Computed values

hydroxylated monoclinic HfO2(-111) surface (2.3 terminal OH/nm², 2.3 bridging OH/nm²), surface Hf atom (bonded to 7 O; 1.8 Å below the adsorbate-free surface's top heavy atom) beside intact adsorbed HfCl4, θ = 0.76 nm⁻² | HSE06 ΔSCF on r²SCAN+rVV10 geometries (remark: its lab check passed, but had no case like this; partly dissociated, with a bond stretched by over 18%; at best metastable, as a reacted form is lower; a bond of the surface opens; less sure for a transition metal in a compound) | Hf 4f7/2 core-level shift with respect to the substrate line -0.01 eV